Calculated properties

1. Cu$_2$Sc$_2$Sn(100) slab in No. 127, 7.1 Å thick layer: DFT (LDA) work function 3.8 eV
2. LuPdSn in No. 157: DFT (r2SCAN) density of states within about 0.4 eV of the Fermi level 0.365 states/eV per atom
3. Al$_4$AuPd, slab model of the (101) surface, ~14 Å thick ({111} of the parent cubic lattice): DFT (r2SCAN) (remark: doubtful) density of states within about 0.2 eV of the Fermi level 0.413 states/eV per atom
4. InTaO4 in Cmmm, (100) surface, 16.9 Å film: DFT (LDA) electron affinity 6.4 eV
5. Ag$_3$GeS$_4$ in No. 31: DFT-PBEsol lowest optical phonon at the zone centre (negative if imaginary) 38.13 cm⁻¹
6. CuGaBr4 in I-4, neutral Br vacancy, 30-atom cell: DFT-PBEsol net spin moment of the cell 1 μB, largest spin moment on one atom 0.248 μB
7. NbRh(101) slab in No. 123, 6.8 Å thick layer: TM calculated band gap 0.0 eV [measured: bulk NbRh (L1_0, P4/mmm): band gap 0 eV (a metal, no gap)]
8. Al$_3$GaLa$_2$Pd$_4$ in No. 21, potassium dopant on a lanthanum site, 1 of 6 replaced: DFT-PBEsol substitution energy 2.5 eV